DFT results

P63/mmc Nb2AlC(0001) on P63mc ZnO(10-10) by r2SCAN+rVV10 with HSE06 band edges (remark: this method failed a lab check: a barrier's change between two metals on one substrate) -> Schottky barrier to the conduction band -0.0220 eV, Schottky barrier to the valence band 2.54 eV